Simulation summary

MnAg4Au4Cu2 (Cm); vdW-DF2 (remark: doubtful: it includes the strain energy of another functional's geometry); ΔE_mix vs. C2/m MnAu₈Cu₂ and C2/m MnAg₈Cu₂: -35.13 meV/atom